Simulation summary

The reaction Ge-H* + InMe3 → Ge-Me* + InHMe2 (ligand's swap with surface hydrogen) on dimerized Ge(100)-(2×1), θ(H) = 1 ML, one H on every dimer atom (1.28 nm² cell) was studied in transition-state theory on RPBE//r2SCAN+rVV10 (remark: not checked against measurements), where its log10 of the reaction rate per free site in s⁻¹ from the gas at 1 Torr and 100 °C equals -22.9, its log10 of the reaction rate per free site in s⁻¹ from the gas at 1 Torr and 200 °C equals -18.1, its log10 of the reaction rate per free site in s⁻¹ from the gas at 1 Torr and 300 °C equals -14.9 and its log10 of the reaction rate per free site in s⁻¹ from the gas at 1 Torr and 400 °C equals -12.7.
The etch step (*Si)(*SiF)2SiF + F2(g) → (*Si)(*SiF)SiF2 + *SiF2 (F2 breaking the Si-Si chain bond) on Si(110):F (1 F per top Si) (1.25 nm² cell) was studied in transition-state theory on HSE06-D3(BJ)//r2SCAN+rVV10 with a ωB97M-V cluster correction (remark: r2SCAN+rVV10 missed its lab check on barriers; a lower path may exist; for an etchant aimed at that atom, though a free one may go elsewhere), where its log10 of the reaction rate per free site in s⁻¹ from the gas phase at 1 Torr and 25 °C equals -2.6, its log10 of the reaction rate per free site in s⁻¹ from the gas phase at 1 Torr and 250 °C equals 0.0 and its log10 of the reaction rate per free site in s⁻¹ from the gas phase at 1 Torr and 600 °C equals 1.6.
Within transition-state theory on ωB97M-V//r2SCAN+rVV10, the reaction H2S(g) → SH* + H* (dissociative adsorption; SH goes to the Al atom and H to the Sb atom) at two bonded surface atoms (bare Al and bare Sb) on AlSb(110) surface without adsorbates (1.61 nm² cell) (remark: r2SCAN+rVV10 missed its lab check on barriers) is found to have a log10 of the reaction rate per free site in s⁻¹ from the gas at 1 Torr and 400 °C of 1.0, a log10 of the reaction rate per free site in s⁻¹ from the gas at 1 Torr and 550 °C of 1.3, a log10 of the reaction rate per free site in s⁻¹ from the gas at 1 Torr and 700 °C of 1.6, a base-10 logarithm of the rate constant (s⁻¹) at 400 °C, with the adsorbed state as the initial state of 5.3, a base-10 logarithm of the rate constant (s⁻¹) at 550 °C, with the adsorbed state as the initial state of 6.7 and a base-10 logarithm of the rate constant (s⁻¹) at 700 °C, with the adsorbed state as the initial state of 7.7.
The reaction H2O → OH* + H* (dissociative adsorption) on clean copper (110) surface (1.08 nm² cell) was studied in transition-state theory on rev-vdW-DF2//r2SCAN+rVV10 (remark: r2SCAN+rVV10 missed its lab check on barriers), where its log10 of the reaction rate per free site in s⁻¹ from the gas at 1 Torr and 100 °C equals 0.4, its log10 of the reaction rate per free site in s⁻¹ from the gas at 1 Torr and 200 °C equals 0.9, its log10 of the reaction rate per free site in s⁻¹ from the gas at 1 Torr and 300 °C equals 1.2, its log10 of the reaction rate per free site in s⁻¹ from the gas at 1 Torr and 400 °C equals 1.5, its base-10 logarithm of the rate constant (s⁻¹) at 100 °C, with the adsorbed state as the initial state equals 4.5 and its base-10 logarithm of the rate constant (s⁻¹) at 200 °C, with the adsorbed state as the initial state equals 6.1.
Within transition-state theory on HSE06-D3(BJ)//r2SCAN+rVV10, the reaction P(SiH3)3(g) + Cl* → P(SiH3)2* + SiH3Cl(g) (exchange with a surface group; the two bonds swap partners) at a surface Sn atom next to Ge on Cl/Ge(001)-(2×1) (2.56 nm² cell) (remark: not checked against measurements) is found to have a log10 of the reaction rate per free site in s⁻¹ from the gas at 1 Torr and 300 °C of -1.2, a log10 of the reaction rate per free site in s⁻¹ from the gas at 1 Torr and 400 °C of -1.2, a log10 of the reaction rate per free site in s⁻¹ from the gas at 1 Torr and 500 °C of -1.1, a base-10 logarithm of the rate constant (s⁻¹) at 300 °C, with the adsorbed state as the initial state of 6.0, a base-10 logarithm of the rate constant (s⁻¹) at 400 °C, with the adsorbed state as the initial state of 7.0 and a base-10 logarithm of the rate constant (s⁻¹) at 500 °C, with the adsorbed state as the initial state of 7.7.
Within transition-state theory on r2SCAN+rVV10, the etch step CH3F(g) → CH3 (on 1 O) + F (on 1 Hf), with the surface's O-Hf formed, and Hf-O parted (CH3F breaking its C-F bond) on bare a-HfO₂ (1.19 nm² cell) (remark: not checked against measurements; one patch of a glass that a learned potential made) is found to have a log10 of the reaction rate per free site (s⁻¹) from the gas at 1 Torr and 250 °C of 1.5, a log10 of the reaction rate per free site (s⁻¹) from the gas at 1 Torr and 600 °C of 1.7, a base-10 logarithm of the forward rate constant in s⁻¹ at 25 °C, with the adsorbed state as the initial state of -4.6, a base-10 logarithm of the forward rate constant in s⁻¹ at 250 °C, with the adsorbed state as the initial state of 2.6 and a base-10 logarithm of the forward rate constant in s⁻¹ at 600 °C, with the adsorbed state as the initial state of 6.5.
The reaction Ge2H6(g) → GeH3* + GeH3* (dissociative adsorption) at the two atoms of one dimer (bare Si and bare Si) on hydrogen-covered Si₀.₇₅Ge₀.₂₅ (001) surface with 2×1 periodicity, apart from the reaction site (2.41 nm² cell) was studied in transition-state theory on RPBE//r2SCAN+rVV10 (remark: r2SCAN+rVV10 missed its lab check on barriers; a lower path may exist; a structure isn't fully relaxed; one random arrangement of the alloy), where its log10 of the reaction rate per free site in s⁻¹ from the gas at 1 Torr and 400 °C equals -6.0, its log10 of the reaction rate per free site in s⁻¹ from the gas at 1 Torr and 600 °C equals -4.0, its log10 of the reaction rate per free site in s⁻¹ from the gas at 1 Torr and 800 °C equals -2.7 and its log10 of the reaction rate per free site in s⁻¹ from the gas at 1 Torr and 1000 °C equals -1.8.
The reaction CH3Cl(g) → CH3* + Cl* (dissociative adsorption; CH3 goes to the C atom and Cl to the Si atom) at two bonded surface atoms (bare Si and bare C) on otherwise H-covered 4H-SiC(11-20) (1.07 nm² cell) was studied in transition-state theory on RPBE//r2SCAN+rVV10 (remark: r2SCAN+rVV10 missed its lab check on barriers), where its log10 of the reaction rate per free site (s⁻¹) from the gas phase at 1 Torr and 1100 °C equals 0.5, its log10 of the reaction rate per free site (s⁻¹) from the gas phase at 1 Torr and 1350 °C equals 1.1 and its log10 of the reaction rate per free site (s⁻¹) from the gas phase at 1 Torr and 1600 °C equals 1.5.
The etch step CH3F(g) → CH3 (on 1 Ta) + F (on 1 Ta) (CH3F breaking its C-F bond) on bare cubic TaN(100), distorted (1.54 nm² cell) was studied in transition-state theory on r2SCAN+rVV10 (remark: not checked against measurements; its electronic state is in doubt; the ideal slab's distortion is peculiar to this cell), where its log10 of the reaction rate per free site (s⁻¹) from the gas at 1 Torr and 25 °C equals 3.8, its log10 of the reaction rate per free site (s⁻¹) from the gas at 1 Torr and 250 °C equals 3.5, its log10 of the reaction rate per free site (s⁻¹) from the gas at 1 Torr and 600 °C equals 3.6, its base-10 logarithm of the forward rate constant in s⁻¹ at 25 °C, with the adsorbed state as the initial state equals 6.1, its base-10 logarithm of the forward rate constant in s⁻¹ at 250 °C, with the adsorbed state as the initial state equals 9.2 and its base-10 logarithm of the forward rate constant in s⁻¹ at 600 °C, with the adsorbed state as the initial state equals 11.0.
The reaction O-SiCl3* + H2O2 → O-SiCl2(OOH)* + HCl (co-reactant's ligand exchange; following O-H* + SiCl4 → O-SiCl3* + HCl; the grafted Si is bonded to one O of the surface) on (101) surface of α-cristobalite SiO₂ with 4.9 Q³ silanols per nm² (1.63 nm² cell) was studied in transition-state theory on HSE06-D3(BJ)//r2SCAN+rVV10 with a ωB97M-V cluster correction (remark: r2SCAN+rVV10 missed its lab check on barriers), where its log10 of the reaction rate per free site (s⁻¹) from the gas phase at 1 Torr and 100 °C equals -5.3, its log10 of the reaction rate per free site (s⁻¹) from the gas phase at 1 Torr and 200 °C equals -4.2, its log10 of the reaction rate per free site (s⁻¹) from the gas phase at 1 Torr and 300 °C equals -3.5, its log10 of the reaction rate per free site (s⁻¹) from the gas phase at 1 Torr and 400 °C equals -3.0, its log_10 k(100 °C) for barrier crossing by the adsorbed reactant (k in s⁻¹) equals -1.7 and its log_10 k(200 °C) for barrier crossing by the adsorbed reactant (k in s⁻¹) equals 0.8.
Within transition-state theory on RPBE//r2SCAN+rVV10, the reaction O-Al(OiPr)2* + H2O → O-Al(OH)(OiPr)* + iPrOH (co-reactant's ligand exchange; following O-H* + Al(OiPr)3 → O-Al(OiPr)2* + iPrOH; the grafted Al is bonded to one O and two OH of the surface) on hydroxylated α-Al₂O₃(0001) with 15.3 bridging OH/nm² (1.37 nm² cell) (remark: r2SCAN+rVV10 missed its lab check on barriers) is found to have a log10 of the reaction rate per free site in s⁻¹ from the gas at 1 Torr and 100 °C of -1.4, a log10 of the reaction rate per free site in s⁻¹ from the gas at 1 Torr and 200 °C of -0.8, a log10 of the reaction rate per free site in s⁻¹ from the gas at 1 Torr and 300 °C of -0.3 and a log10 of the reaction rate per free site in s⁻¹ from the gas at 1 Torr and 400 °C of 0.0.
The reaction O-H* + SnBr4 → O-SnBr3* + HBr (first ligand exchange) on rutile SnO₂(110), hydroxylated with 4.7 terminal OH/nm² and 4.7 bridging OH/nm² (1.29 nm² cell) was studied in transition-state theory on RPBE//r2SCAN+rVV10 (remark: r2SCAN+rVV10 missed its lab check on barriers; a lower path may exist; sensitive to the slab's thickness), where its log10 of the reaction rate per free site in s⁻¹ from the gas at 1 Torr and 100 °C equals -26.3, its log10 of the reaction rate per free site in s⁻¹ from the gas at 1 Torr and 200 °C equals -20.7, its log10 of the reaction rate per free site in s⁻¹ from the gas at 1 Torr and 300 °C equals -17.0 and its log10 of the reaction rate per free site in s⁻¹ from the gas at 1 Torr and 400 °C equals -14.4.